Calculated properties

* hexagonal gallium nitride, pair made of a fluorine-on-nitrogen substitution and a tin-on-gallium substitution (F_N–Sn_Ga), charge +1: r²SCAN mean Bader charge on 2 N atoms at 3.5 Å from the defect centre -1.59 e, mean Bader charge on 3 Ga atoms at 4.0 Å from the defect centre 1.63 e